We ran r²SCAN on FeAuAl2 (space group P4/mmm) and found that its absorption of a small sphere in water (400 to 700 nm) is 13 μm²/μm³ and its absorption of a small sphere in water (700 to 1350 nm) is 3.7 μm²/μm³.
When trimanganese silicide (space group I4/mmm) is calculated with r²SCAN, the absorption of a small sphere in water (400 to 700 nm) is 11 μm²/μm³ and the absorption of a small sphere in water (700 to 1350 nm) is 4.2 μm²/μm³.